rhombohedral Al5Ni2Rh2Ir in R3m, (11-20) face, film 6.2 angstroms in thickness by HSE → E_vac − E_F 4.93 eV